First-principles data

LC-ωPBE run on Si dangling bond backed by three C near the nitrided SiO2/4H-SiC interface on the polar faces, 0.7 Å into the 4H-SiC from interface 1, the Si face, (0001), of 4H-SiC against nitrided SiO2, total charge 0, reaction: Si• + HCl → Si-Cl + H (remark: one path at one site in one model; not checked against measurements) finished: forward energy barrier = 0.29 eV, reverse activation energy = 0.93 eV, reaction energy = -0.64 eV
RPBE run on O vacancy near the HfO2/SiO2/Si0.75Ge0.25(001) interface (Si0.75Ge0.25 strained to Si), 0.3 Å into the Si0.75Ge0.25 from interface 1, the upper (001) face of Si0.75Ge0.25 against SiO2, total charge 0, reaction: Si-Si + H2 → Si-H + H-Si (remark: one path at one site in one model; not checked against measurements) finished: forward energy barrier = 2.43 eV, reverse activation energy = 1.47 eV, reaction energy = 0.96 eV
HISS run on an O vacancy near the interface of SiO2 on Si(001), 0.0 Å into the Si from interface 1, total charge 0, reaction: Si-Si + NH3 → Si-NH2 + H-Si (remark: one path at one site in one model; the bonds that change differ from those named; may include a change elsewhere in the stack; more than one step, with one saddle converged; not checked against measurements) finished: forward energy barrier = 2.03 eV, reverse activation energy = 1.51 eV
r2SCAN run on unsaturated bond on a Ga atom bonded to three As atoms, close to the interface of Al2O3 on In0.5Ga0.5As(110), 1.2 Å into the In0.5Ga0.5As from interface 1, the upper (110) face of In0.5Ga0.5As against Al2O3, total charge 0, reaction: Ga• + H2O → Ga-OH + H (remark: one path at one site in one model; the released atom ends up bonded, not free; a carrier stays in the bands, so the reacting atoms have another charge; not checked against measurements) finished: forward energy barrier = 0.28 eV, reverse activation energy = 1.07 eV, reaction energy = -0.79 eV
HISS run on regular network Zn-O bond near the interface of a-In3GaZn2O8 with an a-Al2O3 overlayer, 0.6 Å into the amorphous In3GaZn2O8 from interface 2, total charge 0, reaction: Zn-O + H2 → Zn-H + H-O (remark: one path at one site in one model; may include a change elsewhere in the stack; the top is that of the reactants' approach, before the bond breaks; the reactants have a lower arrangement; not checked against measurements) finished: forward energy barrier = 0.17 eV
r²SCAN+rVV10 run on an O vacancy near the interface of Al-doped HfO2/SiO2 on Si(001), 0.8 Å into the amorphous SiO2 from interface 2, the first interface of SiO2 with HfO2, total charge 0, reaction: Si-Si + H2O → Si-OH + H-Si (remark: one path at one site in one model; an end point may not be fully relaxed; not checked against measurements) finished: forward energy barrier = 1.56 eV, reverse activation energy = 2.86 eV, reaction energy = -1.30 eV
r²SCAN+rVV10 run on non-defective Ga–O bond near the interface of amorphous SiO2 on the β-Ga2O3(-201) surface, 0.0 Å into the β-Ga2O3 from interface 1, total charge 0, reaction: Ga-O + HCl → Ga-Cl + H-O (remark: one path at one site in one model; the bonds that change differ from those named; not checked against measurements) finished: forward energy barrier = 1.40 eV, reverse activation energy = 1.58 eV, reaction energy = -0.18 eV
HISS run on vacant O site near the interface of orthorhombic-phase HfO2(100) on amorphous Al2O3, 0.7 Å into the amorphous Al2O3 from interface 1, total charge +1, reaction: H in the O vacancy → the vacancy + H on a nearby anion (remark: one path at one site in one model; an end point may not be fully relaxed; not checked against measurements) finished: forward energy barrier = 3.79 eV